DFT results

monoclinic Na3Tl2TaSe6 [C2/m] / r2SCAN+rVV10 / average QTAIM atomic volume of Na 9.7 Å3 / average QTAIM atomic volume of Tl 23.9 Å3 / average QTAIM atomic volume of Ta 13.7 Å3 / average QTAIM atomic volume of Se 34.0 Å3